{"formula": "4H-SiC", "case": "O-vacancy pair (O_i–v_Si), 4H polytype, charge -1, spin 1/2, on the hexagonal site of Si, about Cs symmetry, nucleus: O with 2 C at 1.51 Å, part of the defect, 2.38 Å from the atom with the most spin", "xc": "r2SCAN on HSE06 geometries", "remark": "in a test radical the isotropic part was over 25% off the all-electron value", "Fermi contact hyperfine coupling a_iso of ¹⁷O [MHz]": -92.8, "oxygen-17 anisotropic hyperfine constant b, defined by A∥ = a + 2b [MHz]": -5.70}
{"formula": "CH3C(CH2)NH2* → CH2C(CH2)NH2* + H* on the Si-terminated CoSi2(111) surface", "xc": "harmonic transition-state theory on r2SCAN+rVV10//rev-vdW-DF2", "remark": "the same calculation in rev-vdW-DF2 missed its lab check on barriers", "log10 of the forward rate coefficient in s⁻¹ at 200 °C": 5.5, "log10 of the forward rate coefficient in s⁻¹ at 300 °C": 6.7, "log10 of the forward rate coefficient in s⁻¹ at 400 °C": 7.6, "300 °C reverse rate constant per site at unit coverages, log10(k/s⁻¹)": 4.6, "log10 of the reactive sticking coefficient at 300 °C": 0.0}
{"formula": "gas-phase reaction Al(CH3CH(CH2)CH3)2Cp → Al(CH3CH(CH2)CH3)Cp + CH3CH(CH2)CH3", "xc": "a collision-limit estimate on CCSD(T)//PBE0-D3(BJ) with Lindemann falloff", "remark": "not checked against measurements", "log10 of the upper-bound rate coefficient in s⁻¹ (300 °C, 100 Pa N2 buffer gas)": -7.6}
{"formula": "W", "sg": "Im-3m", "case": "free-standing 1.35 nm thick (110) film, 6 atomic layers, 300 K, current along [1-1-1]", "xc": "PBEsol on rescaled r2SCAN geometries", "remark": "not checked against measurements", "width-normalized ballistic conductance [G₀/nm]": 20.1, "ballistic conductance normalised to cross-sectional area [×10¹⁵ S/m²]": 1.16, "(G_bal/A)/(G_bal/A)_bulk": 1.22, "CRTA conductivity divided by the bulk value at identical τ": 1.00}
{"formula": "reaction SiH2Cl2(g) → 1/2 Si(s) + 1/2 SiCl4(g) + H2(g)", "xc": "optB88-vdW//rev-vdW-DF2", "remark": "not checked against measurements", "ΔE_rxn (electronic) [eV]": -0.08, "reaction free energy ΔG(T = 200 °C, pi = 1 bar for each gas) [eV]": -0.26, "reaction free energy ΔG(T = 300 °C, pi = 1 bar for each gas) [eV]": -0.29, "reaction free energy ΔG(T = 400 °C, pi = 1 bar for each gas) [eV]": -0.32}
{"formula": "Fe(CO)5/α-cristobalite SiO2(101), single-silanol density 4.9 nm⁻²", "case": "molecular adsorption, coverage 0.61 nm⁻²", "xc": "HSE06-D3//r2SCAN+rVV10", "remark": "the same calculation in r2SCAN+rVV10 missed its lab check", "adsorption energy, negative when adsorption is favourable [eV]": -0.58}
{"formula": "amorphous InGaZnO4 (cooled at 3 K/ps)", "case": "O atom (bonded to 1 In and 2 Ga at 1.83 to 2.35 Å), defect-free, quenched sample 4", "xc": "r2SCAN with semicore states", "remark": "such values missed their lab check; a learned potential made the glass", "¹⁷O quadrupolar coupling constant C_Q [MHz]": 5.58}
{"formula": "Sn at the fcc Rh Σ5 (310)[001] symmetric tilt GB", "case": "solute replacing Rh at 1.8 Å from the GB plane, coverage of 1 atom per 0.91 nm²", "xc": "r2SCAN", "remark": "this method missed its lab check", "ΔE_seg (bulk Rh substitutional reference, negative = exothermic segregation) [eV]": -0.24}
{"formula": "single Ag adatom on free-standing pristine monolayer 1H-WSe2 under 6% biaxial tensile strain", "case": "at the site where it adsorbs", "xc": "r2SCAN+rVV10", "Bader partial charge of silver [e]": 0.46, "shortest Ag–Se interatomic distance [Å]": 2.65, "shortest Ag–W interatomic distance [Å]": 3.20}
{"formula": "gas-phase dissociative ionization e⁻ + AlF3(PMe3) → AlF2(PMe3) + F⁺ + 2 e⁻", "xc": "PBE0-D3(BJ)//ωB97X-D3(BJ)", "remark": "not checked against measurements", "minimum energy thermochemically required for the reaction at 0 K [eV]": 24.25}
{"formula": "the gas-phase dissociative ionization e⁻ + SiCl2(AsH3) → SiCl(AsH3)⁺ + Cl + 2 e⁻", "xc": "ωB97M-V//ωB97X-D3(BJ)", "remark": "not checked against measurements", "minimum energy thermochemically required for the reaction at 0 K [eV]": 10.73}
{"formula": "h-BN", "case": "P atom occupying a N lattice site", "xc": "DD-RSH-CAM", "r_min(P–B), charge state q = -2 [Å]": 1.85, "off-centre displacement of the P atom at charge -2 [Å]": 1.22}
{"formula": "amorphous TiO2 with 4.1 OH per nm²", "case": "tetrakis(dimethylamido)titanium adsorbed on a full inhibitor layer of butanethiol (bound by BuSH + OH* → C4H9S* + H2O; 2.7 per nm²), less one molecule per cell,, 1.46 nm² cell", "xc": "r2SCAN+rVV10", "remark": "not checked against measurements; one patch of a glass that a learned potential made", "E_ads of the molecule (negative = bound) [eV]": -1.58}
{"formula": "Ti adatom defect in free-standing monolayer MoS2 (2H phase)", "xc": "HSE06", "remark": "such sites, shapes and spins missed their lab check", "total spin moment, charge state +2 [μB]": 2, "separation between the Ti atom and its closest neighbour, S, for q = +2 [Å]": 2.43, "z(Ti) − z(outer atomic plane), charge state q = +2 [Å]": 1.56, "QB(Ti) at q = +2 [e]": 1.44, "total spin moment, charge state +1 [μB]": 3, "separation between the Ti atom and its closest neighbour, S, for q = +1 [Å]": 2.40}
{"formula": "Ca/Ta co-substituted wurtzite AlN with cation-site fractions of 16.7% Ca and 8.33% Ta", "case": "zero pressure, single Al36Ca8Ta4N48 SQS realization, uniform (no nucleation or domain walls) switching through the layered hexagonal structure", "xc": "r2SCAN+rVV10", "volume per cation at the transition state [Å3]": 22.04, "c/a (TS)": 1.253, "theoretical bandgap energy (at the transition state) [eV]": 1.2}
{"formula": "otherwise H-covered Si(001)-2×1 with rebonded SB steps", "case": "reaction Ge2H6(g) → GeH3* + GeH3* (dissociative adsorption; GeH3 goes to the Ge atom and GeH3 to the Si atom) at two neighbouring rebonded atoms at a step's foot (bare Si and bare Ge), 4.73 nm² cell", "xc": "rev-vdW-DF2//r2SCAN+rVV10", "remark": "not checked against measurements", "adsorption energy before reaction (negative if bound) [eV]": -0.80, "reaction energy ΔE, separated reactants → product, at the most favorable site found [eV]": -2.48}
{"formula": "bare RuAl(110)", "case": "N atom (bonded to 3 H, and to Ru of the surface) of intact adsorbed NH3, coverage 1.00 per nm²", "xc": "RPBE ΔSCF on r2SCAN+rVV10 geometries", "remark": "its lab check passed, but had no case like this", "N 1s binding energy (referenced to the Fermi level, calibrated to one measured line) [eV]": 400.20}
{"formula": "gaseous GaMe3", "case": "name: trimethylgallium (TMGa)", "xc": "r2SCAN-D4//ωB97X-D3(BJ)", "remark": "not checked against measurements; the ion is at best metastable", "adiabatic electron affinity (EA_a) [eV]": -0.04, "anion vertical electron detachment energy (VEDE) [eV]": 0.70}
{"formula": "atomic O/In0.5Ga0.5As(110), clean surface", "case": "θ = 0.69 nm⁻²", "xc": "r2SCAN+rVV10", "remark": "the alloy is an ordered stand-in; a bond of the surface opens", "Bader charge on the adsorbate (net, positive for electron loss) [e]": -1.22, "adsorption-induced vacuum level shift [eV]": 0.03, "absolute Hirshfeld spin moment of the adsorbate [μB]": 0.00}
{"formula": "bare Ru(0001) slab", "case": "reaction HfCp2Cl2 → C10H9Cl2Hf* + H* (by C-H scission; HfCp2Cl2 = dichlorobis(cyclopentadienyl)hafnium) at a full inhibitor layer of (dimethylamino)trimethylsilane (bound by SiMe3(NMe2) → SiC5H14N* + ½ H2; 1.9 per nm²), A = 1.57 nm² per cell", "xc": "r2SCAN+rVV10", "remark": "an unconfirmed saddle; the inhibitors move aside, over an unknown barrier", "Bader atomic charge of the Ru atom taking part in the reaction, at the transition state [e]": 0.08, "Bader atomic charge of the C atom taking part in the reaction, at the transition state [e]": -0.25, "Bader atomic charge of the H atom taking part in the reaction, at the transition state [e]": -0.01}
{"formula": "gaseous Ti(SH)", "case": "name: (sulfanyl)titanium", "xc": "binary-encounter-Bethe (BEB) theory on Hartree-Fock orbitals with an ωB97M-V threshold", "remark": "not checked against measurements; its ionization threshold is unsure; Hartree-Fock's electronic state may differ from DFT's", "maximum total electron ionization cross section σ_max [Å²]": 9.04, "electron energy at the peak of the ionisation cross section [eV]": 54}
{"formula": "F on O's site in amorphous In-Zn oxide (In:Zn = 1:1)", "case": "mean over sites, Fermi level at the conduction band minimum, against ½F2 and ½O2", "xc": "HISS", "remark": "a learned potential made the glass; not checked against measurements; the sites that gave a value needn't be typical; some sites trap no further electrons; some of its traps are shallow in r2SCAN, and may ionise in a larger cell", "defect formation energy E^f[X^q] for q = -1 [eV]": 0.82}
{"formula": "gas-phase reaction Mo(OMe)5 → Mo(OMe)4 + OMe", "xc": "r2SCAN-D4//PBE0-D3(BJ)", "remark": "not checked against measurements; a ground state's spin is unsure", "DH_298 (bond dissociation enthalpy) [kJ/mol]": 314.4}
{"formula": "reaction PF* → F* + P* on Mo/N-terminated β-Mo2N(001)", "xc": "harmonic transition-state theory on r2SCAN+rVV10//rev-vdW-DF2", "remark": "the same calculation in rev-vdW-DF2 missed its lab check on barriers; the saddle is mainly another motion than the bond's breaking", "log10 of the forward rate coefficient in s⁻¹ at 200 °C": 8.3, "log10 of the forward rate coefficient in s⁻¹ at 300 °C": 9.0, "log10 of the forward rate coefficient in s⁻¹ at 400 °C": 9.5, "300 °C reverse rate constant per site at unit coverages, log10(k/s⁻¹)": -3.0}
{"formula": "a-InGaZnO (In:Ga:Zn = 1:3:6)", "case": "O atom (bonded to 1 Ga and 2 Zn; 2.52 Å from the defect) at interstitial H (charge -1; as H on metal; nearest metals Zn at 1.6 Å, Zn at 1.7 Å, Ga at 2.3 Å, Zn at 2.9 Å and Zn at 3.0 Å)", "xc": "r2SCAN", "remark": "not checked against measurements; a learned potential made the glass; usually not the lowest form at this charge; without the cell's charged background, about 0.2 eV higher per unit of positive charge; with the core hole its sign may differ", "O 1s BE shift (initial state only) vs. mean O BE of the defect-free film [eV]": -0.29, "initial-state oxygen 1s core-electron binding energy minus that of the same atom without the defect [eV]": 0.03}
{"formula": "an antiparallel bilayer of PtS2 in AbC AcB stacking", "case": "sites lettered from the bottom, anions in capitals", "xc": "rev-vdW-DF2", "remark": "not checked against measurements; sensitive to the choice of valence shells", "interlayer distance between facing atomic planes [Å]": 2.795}
{"formula": "hydroxylated monoclinic HfO2(-111), with 2.3 terminal OH and 2.3 bridging OH per nm², after replacing 1.5 OH per nm² by Br", "case": "1.31 nm² cell", "xc": "r2SCAN+rVV10", "remark": "from a provisional projection", "avg. ICOHP (Hf–O back bonds, intact), before modification, surface Hf binding 1 added Br [eV]": -4.13, "mean ICOHP of the intact Hf–O back bonds after modification, for surface Hf bonded to 1 added Br [eV]": -4.40}
{"formula": "isolated Ir adatom on Cu(100) under 1.5% biaxial compressive strain", "xc": "r2SCAN+rVV10", "distance to the closest Cu atom at the energetically most favorable site [Å]": 2.39, "adatom height at the lowest-energy site, relative to the outermost atom of the clean surface [Å]": 1.61, "Bader charge in the most favourable adsorption site [e]": -0.50, "Hirshfeld spin moment (absolute value) of the adsorbed atom at its global-minimum adsorption site [μB]": 0.60}
{"formula": "model 2 of the a-SiO2/a-InGaZnO4 interface with a nearby O vacancy and added Se", "case": "0.5 Å from interface 1 on the amorphous InGaZnO4 side", "xc": "HSE06", "remark": "one site in one model; includes a wider rearrangement of the stack; a lower structure may be missing; not checked against measurements", "passivation reaction energy (negative if exothermic) exchanging atoms with trigonal Se (Fermi level at mid-gap of amorphous InGaZnO4) [eV]": 0.33, "energy of the passivation reaction with H2Se that releases H2 (negative = exothermic), EF at midgap of amorphous InGaZnO4 [eV]": 0.32}
{"formula": "an isolated pair of neutral C and Ge atoms", "case": "lowest electronic state found, positive if the Ge end is positive", "xc": "scalar-relativistic r2SCAN", "dipole moment μ at an interatomic distance of 0.9 Å [D]": 0.98, "dipole moment μ at an interatomic distance of 1 Å [D]": 1.24, "dipole moment μ at an interatomic distance of 1.1 Å [D]": 1.43, "dipole moment μ at an interatomic distance of 1.2 Å [D]": 1.59, "dipole moment μ at an interatomic distance of 1.3 Å [D]": 1.76, "dipole moment μ at an interatomic distance of 1.4 Å [D]": 1.90}
{"formula": "HfO2 (polar orthorhombic, Pca2_1) with Sc on 6.25% of cation sites and O-site vacancies of which 1.56% of O sites are compensating and 3.12% uncompensated", "case": "σ = 0, single SQS configuration, Hf30Sc2O61", "xc": "PBEsol", "remark": "not checked against measurements", "theoretical bandgap energy (counting any defect levels) [eV]": 1.3}
{"formula": "β-Si3N4", "case": "Si interstitial, lowest-energy configuration for each charge state", "xc": "HSE06", "remark": "not checked against measurements", "trap level Et − Ev (2+/+) [eV]": 2.19, "pressure coefficient of ε(+2/+1) − EV [meV/GPa]": 0, "pressure coefficient of EC − ε(+2/+1) [meV/GPa]": 13}